Q: What does DFT-HSE06 give for stannic sulfide [Pnma, no. 62]?
A: The calculated minimum direct band gap is 1.70 eV and the calculated band gap including spin-orbit coupling is 1.63 eV.
Experimentally, SnS2 (CdI2 type (C6), P-3m1) has a smallest direct gap of 2.88 eV (direct transition, optical absorption). Experimentally, SnS2 (berndtite, P-3m1) has a band gap of 2.1 eV.